Computed values

| crystal | symmetry | theory | reflectance (450 nm) [%] | reflectance (550 nm) [%] | reflectance (633 nm) [%] | reflectance (650 nm) [%] |
|---|---|---|---|---|---|---|
| orthorhombic Ir3Rh3Zr2 | Pmmm | DFT-r2SCAN | 55 | 50 | 57 | 58 |